Calculations on Y,Gd-codoped m-HfO2 (P21/c), 3.12% Y and 3.12% Gd per cation site, compensating V_O on 1.56% of O sites (stress-free, Hf30YGdO63 SQS supercell, one configuration) with r²SCAN yield a mean static permittivity (at fixed strain) of 17.6, a lowest principal static permittivity (at fixed strain) of 14.8, a middle principal static permittivity (at fixed strain) of 18.4 and a highest principal static permittivity (at fixed strain) of 19.7.
Calculations on the reaction [C4H7O2]* + HfCp(NMe2)3 → NMe2* + [C4H7O2]Hf(C5H5)(NMe2)2 (HfCp(NMe2)3 = (cyclopentadienyl)tris(dimethylamido)hafnium) at a full inhibitor layer of butanoic acid (bound by nPrCOOH + OH* → C4H7O2* + H2O; 3.4 per nm²) on OH-terminated amorphous SiO2 (4.1 OH nm⁻²) (cell footprint 1.45 nm², gas pressure set to 10 Pa) with transition-state theory on HSE06-D3(BJ)//r2SCAN+rVV10 (remark: not checked against measurements; from a constrained structure, not a true saddle; one patch of a glass that a learned potential made; the slab has a lower form; with estimated vibrations) yield a log10 of the rate constant of the reaction from the adsorbed state in s⁻¹ (250 °C) of -13.5.